According to r2SCAN meta-GGA, Rh2SiZr (Cmcm) has a net spin moment of 0.00 μB per atom.
According to r2SCAN meta-GGA, BKMgO3 (P213) has a B0 of 62 GPa.